{"compound": "Cu2GaAlS4", "space_group": "I-4", "system": "interstitial P", "method": "the study of a defect (r2SCAN, against HSE06's band edges)", "defect's formation energy in mid-gap, under the growth that favours it [eV]": 3.26, "interstitial's formation energy in mid-gap, from its element [eV]": 3.22}
{"compound": "Y3BiO7", "space_group": "Cmcm", "method": "r2SCANh", "formation energy [eV/atom]": -2.99}